DFT results

We ran GGA-PBE on monoclinic In$_6$PAs$_2$Sb$_3$ in Cm, No. 8 and found that its theoretical band gap is 0.0 eV.
When monoclinic In$_4$Al$_2$B$_2$Sb$_3$As$_5$ in C2, No. 5 is calculated with PET-OMAD-S+D3(BJ) (machine-learned potential), the shear modulus (Hill average) is 29.99 GPa, the Young's modulus (Hill average) is 78.25 GPa, the energy relative to the Amm2 order is 0.195 meV/atom, the Poisson's ratio (Hill average) is 0.305, the Vickers hardness (empirical estimate) is 4.528 GPa and the longitudinal speed of sound in a polycrystal is 4.394 km/s.
We ran PBE+D3(BJ) on CuGaSSe in Ama2 (remark: doubtful: it includes the strain energy of another functional's geometry) and found that its formation energy is -0.5 eV per atom.
We ran r2SCAN+D3(BJ)+SOC on hexagonal AlBNP in P$\bar{6}$m2, No. 187 and found that its volume is 15 Å³ per atom.
When tetragonal CeLaTa$_2$S$_2$ in P4mm, No. 99 is calculated with SevenNet-l3i5 (machine-learned potential) (remark: without LO-TO splitting), the highest zone-center phonon frequency is 225 cm⁻¹.
When monoclinic ordered Mg$_{0.2}$Zn$_{0.8}$O in Cm, No. 8 (+1% biaxial strain in the (100) plane) is calculated with GGA-PBE, the hole mass (harmonic mean over directions) is 0.569 m_e, the energy relative to the unstrained cell is 1.295 meV/atom and the mean in-plane stress, positive in tension is 1.829 GPa.
When Co2Ni2SiGe3 in Pm is calculated with PET-OMat-S (machine-learned potential), the volume is 13 Å³ per atom.
We ran r2SCAN+D3(BJ)-ATM on monoclinic Cu$_2$InGaO$_4$ in C2/m, No. 12 and found that its volume is 12 Å³ per atom.